MoPtO4 in No. 13 by DFT-LDA → density of electronic states g(E) within roughly 0.4 eV on either side of the Fermi level 0.409 states/eV per atom
SnMgBr6 in No. 149 by DFT (PBEsol) → bulk elastic modulus 31 GPa
Mn2ScCaGe2 in No. 164 by optB86b-vdW+SOC → net magnetization 1.10 μ_B/atom
NbHfCS in No. 186 by DFT-LDA (remark: doubtful: it includes the strain energy of another functional's geometry) → configurational energy (P-6m2 ordering taken as zero) 0.062 meV per atom
LuLaP2 in No. 166 by r2SCAN meta-GGA → ΔEf -1.78 eV per atom
NiPd2WGe2 in No. 115, at a pressure of 12 GPa by r2SCAN meta-GGA → cell length a 3.556 Å, c-axis lattice parameter 6.666 Å, ρ 11.83 g/cc, average nearest-neighbor distance 2.447 Å, shortest Ni–neighbor distance in the first coordination shell 2.510 Å, longest Ni bond length in the first coordination shell 2.515 Å
Sn4O4TeS3 in No. 107 by r2SCAN+D3(BJ) → density of electronic states g(E) within roughly 0.4 eV on either side of the Fermi level 0.346 states/eV per atom
Cd6MgS7 in No. 160, +0.75% isotropic strain within the (0001) plane by HSE06 hybrid DFT → cell volume per atom 25.3 Å3/atom